First-principles data

Ag3CuNi2Sn2 [#115] (+1.6% strain applied along the [100] axis) was studied in r2SCAN, where its density of states within about 0.2 eV of the Fermi level equals 0.421 states/eV per atom. Ta2Ga3 [#83] was studied in PBE, where its density of states within about 0.2 eV of the Fermi level equals 0.475 states/eV per atom. La2AuAgSb4 [P-4m2] was studied in WC, where its density of states within about 0.2 eV of the Fermi level equals 0.277 states/eV per atom. Within PBE, cubic perovskite KFeF3 is found to have a density of states within about 0.2 eV of the Fermi level of 0.784 states/eV per atom, a spin polarisation near the Fermi level of -100 % and a largest spin moment on one atom of 3.569 μB. When it is measured, the ordered moment is 4.4 μB (perovskite, for Fe, neutron diffraction).